First-principles data

compound & space group & case & functional & average nearest-neighbor outward relaxation at the defect site [angstrom] & largest displacement of a host atom [angstrom] \\
\hline
monoclinic In$_{5}$GaP$_{6}$ & Cm & neutral P vacancy (site 4 of 6), calculated in a cell of 36 atoms & r2SCAN & -0.107 & 0.699 \\
tetragonal Mg$_{14}$YSc & P4/mmm & neutral Y-on-Sc antisite defect, calculated in a cell of 64 atoms & r2SCAN & 0.039 & 0.068 \\
trigonal Cs$_{2}$Y$_{2}$S$_{3}$Te & P3m1 & neutral Y vacancy (next to 6 S), calculated in a cell of 32 atoms & r2SCAN & 0.251 & 0.394 \\
tetragonal TaNbRu$_{4}$Co$_{2}$ & P4/mmm & neutral Nb-on-Ta antisite defect, calculated in a cell of 32 atoms & r2SCAN & 0.002 & 0.004 \\
tetragonal HfTiMoPd & P4mm & neutral Mo vacancy, calculated in a cell of 32 atoms & r2SCAN & -0.028 & 0.049 \\
HfTiWGe6 & P2 & neutral Ti-on-W antisite, 36-atom cell & r2SCAN & 0.000 & 0.028 \\
monoclinic TaMo$_{3}$Ge$_{4}$Si$_{4}$ & Pm & neutral Si vacancy (next to 3 Ge, 3 Mo, 2 Si and 2 Ta), calculated in a cell of 24 atoms & r2SCAN & 0.014 & 0.072 \\
monoclinic Mg$_{7}$In & C2/m & neutral In vacancy, calculated in a cell of 32 atoms & r2SCAN & 0.001 & 0.040 \\
Co5Ni3Cu2 & Pm & neutral Cu vacancy (next to 6 Co, 2 Cu and 4 Ni), 40-atom cell & r2SCAN & -0.042 & 0.093 \\
SrAl3Si & I4mm & neutral Si vacancy, 45-atom cell & r2SCAN & -0.198 & 0.240 \\
tetragonal Ti$_{3}$Mo$_{2}$Al & P4/mmm & neutral Ti-on-Mo antisite defect, calculated in a cell of 24 atoms & r2SCAN & 0.023 & 0.164 \\
orthorhombic TiTaIr$_{2}$Co$_{4}$ & Pmm2 & neutral Co-on-Ti antisite defect, calculated in a cell of 32 atoms & PBEsol & -0.041 & 0.052 \\
tetragonal Au$_{4}$Hf$_{2}$ZrSn$_{4}$ & I-42m & neutral Zr-on-Sn antisite defect (site 1 of 2), calculated in a cell of 33 atoms & r2SCAN & -0.096 & 0.137 \\
monoclinic Sr$_{2}$LaTaO$_{6}$ & P2$_{1}$/c & neutral Sr vacancy, calculated in a cell of 40 atoms & HSE06 & 0.333 & 1.334 \\
MoAs2 & Cmc21 & neutral As vacancy (4-fold site), 36-atom cell & r2SCAN & -0.011 & 0.279 \\
Ge2Sb4S3Te5 & Cm & neutral Te vacancy (site 4 of 5), 42-atom cell & r²SCAN+rVV10 & -0.345 & 0.494 \\
rhombohedral Nb$_{4}$MoS$_{10}$ & R3m & neutral Nb vacancy (site 4 of 4), calculated in a cell of 45 atoms & r²SCAN+D3(BJ) & -0.105 & 1.174 \\
tetragonal Mg$_{3}$Sc$_{4}$Al & P4/mmm & neutral Sc-on-Al antisite defect, calculated in a cell of 32 atoms & r2SCAN & 0.083 & 0.093 \\
NpSbTe & P4/nmm & neutral Te vacancy, 24-atom cell & PBEsol & 0.040 & 0.072 \\
orthorhombic RhNi$_{4}$CuAl$_{6}$ & Amm2 & neutral Cu-on-Ni antisite defect (site 2 of 4), calculated in a cell of 24 atoms & r2SCAN & 0.029 & 0.032 \\
hexagonal Zr$_{6}$GaAl & P-6m2 & neutral Zr vacancy (site 2 of 2), calculated in a cell of 24 atoms & r2SCAN & -0.060 & 0.253 \\
monoclinic TaW$_{3}$S$_{5}$Se$_{3}$ & Cm & neutral S vacancy (site 5 of 5), calculated in a cell of 24 atoms & r²SCAN+D3(BJ) & -0.041 & 0.079 \\
FeCoAl12 & Amm2 & neutral Al vacancy (next to 9 Al and 2 Co), 28-atom cell & r2SCAN & -0.048 & 0.225 \\
rhombohedral TaTe$_{2}$H & R3m & neutral H vacancy, calculated in a cell of 28 atoms & r²SCAN+D3(BJ) & 0.104 & 0.104 \\